compound  symmetry  system  theory  remark  result
LaPtC2  Amm2  -  PET-OMat-S (machine-learned potential)  -  average volume per atom 15.6 Å^3/atom
Sc2HfS4  Cmmm  -  r²SCAN-L  -  density of electronic states g(E) within roughly 0.2 eV on either side of the Fermi level 0.437 states/eV per atom
Hg3ZnS2Te2  Amm2  -  LDA  -  calculated VBM–CBM gap 0.00 eV
LaRuP  P6_3/mmc  -  PBEsol+DMFT  -  max. long-lived d moment (PM state) 0.138 μ_B; largest unscreened (instantaneous) d-shell local moment 1.495 μ_B; m*/m_band 1.119
Bi2Sn3Sb6  R3m  -  PBEsol  -  formation energy per atom -0.01 eV atom⁻¹
Na2SrSnBr6  R3  -  PET-OMAD-S (machine-learned potential)  -  average volume per atom 32.5 Å^3/atom
CoPS (cobalt phosphosulfide)  Pmn2_1  uniaxial [100] strain of -2%  PBEsol  -  elastic strain energy 4.043 meV per atom; σ (uniaxial, tension positive) -4.941 GPa
Zr2Nb2CN3  Cmmm  -  PBEsol  -  K0 280 GPa
CaClI  C2/m  at 2 GPa  PBE0  -  calculated VBM–CBM gap 6.07 eV
ordered Li2S0.5Se0.5  P4/mmm  -  PBEsol  -  average volume per atom 16.3 Å^3/atom
HfCdZn  P4/nmm  -  HSE06  -  density of electronic states g(E) within roughly 0.2 eV on either side of the Fermi level 0.399 states/eV per atom
Ag3PSe4  P-43m  -  MS2  -  formation energy per atom 0.04 eV atom⁻¹
NaCu2PSe4  I-42m  -  PET-MAD-S 1.6+D3(BJ) (machine-learned potential)  -  K0 51 GPa
NbO (niobium monoxide)  Pm-3m  at p = 2.5 GPa  HSE03  -  density of electronic states g(E) within roughly 0.2 eV on either side of the Fermi level 0.279 states/eV per atom
Ca2La4Pd3Pt3  I4/mmm  -  r2SCAN  -  cell length a 5.117 Å; c lattice constant 21.57 Å; mass per unit volume 9.055 g/cm³; avg. NN distance rNN 3.098 Å
Re5Ga  Cmmm  on the lattice of Mn5Ga  PBEsol  -  min. optical phonon freq. at Γ (imag. as negative) 115.2 cm^-1
YTa2Ge2  I4/mmm  -  MACE-MPA-0 (machine-learned potential)  without LO-TO splitting  top zone-centre optical mode 221 cm^-1
GaAl2Sb3  Immm  -  rSCAN  doubtful: it includes the strain energy of another functional's geometry  formation energy per atom 0.07 eV atom⁻¹
half-Heusler NbIrGe  -  -  PET-OMat-S (machine-learned potential)  -  K0 189 GPa
YSc2AlN4  R-3m  at p = 9 GPa  HSE06  -  average volume per atom 10.9 Å^3/atom
Ge6S2Se3Te  P2/m  -  PBEsol  without LO-TO splitting  top zone-centre optical mode 223 cm^-1
ordered HgSe0.125Te0.875  P-4m2  -  PET-OMat-S (machine-learned potential)  -  average volume per atom 36.2 Å^3/atom
La4Fe2Zn2BC  I4/mmm  -  r2SCAN  doubtful  formation energy per atom -0.08 eV atom⁻¹
Pt8Sn  I4/mmm  -  SOGGA  -  density of electronic states g(E) within roughly 0.2 eV on either side of the Fermi level 0.964 states/eV per atom